First-principles data

| compound | symmetry | case | theory | remark | theoretical smallest direct gap [eV] | experiment |
|---|---|---|---|---|---|---|
| ZnGeO₂ | P4mm | at the lattice parameters of SnGeO₂ | DFT-PBE | - | 2.178 | - |
| HgZnSSe | Pmm2 | biaxial ε∥ = -3%, (001) plane | revPBE | doubtful: the gap is so narrow that the bands may be crossed or inverted | 0.086 | - |
| lanthanum oxyfluoride (LaOF) | R-3m | at the lattice parameters of YOF | HSE03 | - | 5.750 | - |
| Sb2S3 | C2/m | -4.5% uniaxial strain along [100], other dimensions held | PBE0@PBE | - | 1.995 | unstrained Sb2S3 (Pnma): smallest direct gap = 1.72 eV (single crystal, optical absorption) |